Computed values

r2SCAN with HSE06's shift gives melt-quenched amorphous ScHfLaAlOx (Sc:Hf:La:Al = 29:27:27:17) (remark: a learned potential made the glass) a computed Tauc gap of 5.50 eV and a refractive index at 633 nm of 2.017.
r2SCAN with HSE06's shift predicts that amorphous Ge42Sb23Se35 (remark: a learned potential made the glass) has a refractive index at 1550 nm of 4.416.